First-principles data

Compound & Space group & Method & Remark & Result \\
\hline
RbCaH$_{2}$F & P4/mmm & N12 & without LO-TO splitting & maximum zone-center phonon frequency (no LO-TO splitting) 1097 cm-1 \\
YRu$_{2}$GeSi & I4mm & WC & doubtful: the average over energy may be far from the value at the Fermi level itself, and can even change the other way & DOS within ~0.2 eV of E$_{F}$ 0.514 states/eV per atom \\
ScBiSe$_{3}$ & P2$_{1}$/m & r²SCAN & - & cell volume per atom 28 Å3/atom \\
AcLuS3 & Cmcm & PBEsol & - & electron band mass 0.46 m₀ \\
NaAlSe$_{2}$ & R-3m & r²SCAN & - & directionally averaged lattice thermal conductivity κ$_{L}$ at 300 K 3.666 W/m·K; lattice thermal conductivity perpendicular to the c axis at 300 K 4.336 W/m·K; lattice contribution to the c-axis thermal conductivity at 300 K 2.327 W/m·K; κ$_{l}$,avg (300 K, no isotope scattering) 3.723 W/m·K \\
BaCa$_{2}$S$_{3}$ & P-3m1 & r²SCAN & - & harmonic mean of the directional hole effective masses 0.589 m₀ \\
LiBaInSb$_{2}$ & I-4m2 & PBEsol & - & bulk modulus B 38 GPa \\
LaPdZnSi$_{2}$ & I-4m2 & PBEsol & without LO-TO splitting & maximum zone-center phonon frequency (no LO-TO splitting) 399 cm-1 \\